open-framework silicon (Si24), Na<sub>Si</sub> (site 2 of 3), 1 out of 36; HSE06 (remark: doubtful: it includes the strain energy of another functional's geometry); substitution energy: 3.19 eV
TaNi<sub>5</sub>(100) (C2/m), 7.6 Å thick layer; HSE06 (remark: doubtful: it includes the strain energy of another functional's geometry); surface energy σ: 2.37 J/m^2
CoPtNi<sub>2</sub>Al<sub>2</sub> (P4mm); PBEsol+SOC; computed E<sub>g</sub>: 0.00 eV
Tl<sub>2</sub>MnSnCl<sub>6</sub> (R-3); r2SCAN+rVV10 (remark: not the ground state); computed largest energy gap near the Fermi level: 1.974 eV; computed E<sub>gap</sub> (HOMO-LUMO): 1.974 eV
α-PbO2-type germanium dioxide (Pbcn); AM05; computed largest energy gap near the Fermi level: 2.138 eV; computed E<sub>gap</sub> (HOMO-LUMO): 2.138 eV [experiment: GeO2 (rutile, P42/mnm): band gap = 4.6 eV]
Ta<sub>2</sub>Mn<sub>3</sub>Ge (R-3m), V<sub>Mn</sub><sup>0</sup>, supercell of 24 atoms; HSE12s; density of states within about 0.4 eV of the Fermi energy: 0.622 states/eV per atom; spin polarization ratio near the Fermi energy: 10.07 %; total spin moment m<sub>s</sub> of the cell: 41.42 Bohr magnetons; maximum local spin moment: 4.050 Bohr magnetons
Ba<sub>2</sub>Au<sub>4</sub>AgSi<sub>3</sub> (P-4m2); TM; density of states within about 0.4 eV of the Fermi energy: 0.420 states/eV per atom
Ag<sub>3</sub>SbSe<sub>3</sub> (R-3), Bi<sub>Sb</sub>, 1 out of 4; PBEsol; computed largest energy gap near the Fermi level: 0.556 eV; computed E<sub>gap</sub> (HOMO-LUMO): 0.556 eV
TaVFe<sub>4</sub> (F-43m); PBEsol (remark: doubtful); unit-cell parameter a: 6.576 Å
YWN<sub>3</sub>(010) (Pmc2<sub>1</sub>), 5.9 Å thick layer; r2SCAN+SOC (remark: doubtful: it includes the strain energy of another functional's geometry); surface energy σ: 0.88 J/m^2
Ni5Si (Pmmn); WC; density of states within about 0.4 eV of the Fermi energy: 1.252 states/eV per atom; spin polarization ratio near the Fermi energy: -7.42 %; maximum local spin moment: 0.095 Bohr magnetons
CrIr2Rh (I-4m2), neutral Cr-on-Rh antisite, 32-atom cell; HSE06 (remark: doubtful); total spin moment m<sub>s</sub> of the cell: 23.36 Bohr magnetons